DFT results

Compound; Symmetry; System; Theory; Remark; Ionization potential [eV]
MgCdSe2(010) surface; Cm; thickness t = 8.5 Å; HSE06 hybrid DFT; -; 6.6
Bi2InS4I(010) surface; C2/m; thickness t = 5.9 Å; HSE06 hybrid DFT; -; 6.0
Mo2SSe2Te; -; sheet; DFT (PBEsol); doubtful; 5.0
CsTiTe2; C2/c; (001) surface, 11.8 Å film; r2SCAN meta-GGA; -; 4.4
Zn2CdS3(110) surface; Cmc2_1; thickness t = 17.5 Å; DFT (PBEsol); -; 6.0
SrMgSn(001) surface; Pnma; thickness t = 4.4 Å; r2SCAN meta-GGA; -; 2.7
BaRh2F12; P-1; nanosheet, 1L nanosheet; HISS; -; 11.6
potassium difluorodioxoiodate(100) surface; Pca2_1; thickness t = 4.1 Å; mBEEF; -; 7.5
BaTeI(010) surface; Immm; thickness t = 6.5 Å; r2SCAN meta-GGA; -; 5.3
cesium hexachlorostannate(IV); P-3m1; (10-10) face, thickness t = 6.2 Å; DFT-LDA; -; 6.2
RbAu2PSe4(010) surface; I222; thickness t = 16.0 Å; HSE06 hybrid DFT; -; 5.8
LuCuO2(11-20) surface; R-3m; thickness t = 5.1 Å; HSE06 hybrid DFT; -; 4.6
defect wurtzite HC2N3(110) surface; -; thickness t = 3.9 Å; HSE06 hybrid DFT; -; 7.2
Na2PtS2(010) surface; Immm; thickness t = 9.9 Å; r2SCAN+D3(BJ)-ATM; -; 4.9
lithium niobite(11-20) surface; R3m; thickness t = 7.2 Å; r2SCAN+D3(BJ); -; 3.2
Hf3S4Se2; P31m; nanosheet, 1L nanosheet; r2SCAN+D3(BJ); -; 6.3
2H-YCuO2(11-20) surface; P6_3/mmc; thickness t = 3.5 Å; DFT-LDA; -; 5.4
Tl4InBr5(110) surface; I4/m; thickness t = 14.6 Å; vdW-DF2; -; 5.3
SrAuAs(11-20) surface; P6_3/mmc; thickness t = 4.5 Å; TM; -; 3.8
dicerium trisulfide; -; thin film exposing the (001) face, thickness ≈ 8 Å, Te substituted for the outermost S; r2SCAN meta-GGA; -; 4.3
BaAl2S4; P4/nbm; (100) surface, 7.7 Å film; r2SCAN meta-GGA; -; 6.5
BaSrSi(110) surface; F-43m; thickness t = 13.6 Å; HSE06 hybrid DFT; -; 2.8
Ba2CrO3F(100) surface; P4/nmm; thickness t = 9.8 Å; WC; -; 1.4
vanadium(IV) selenide; P-6m2; nanosheet, 4L; r2SCAN+D3(BJ); -; 5.5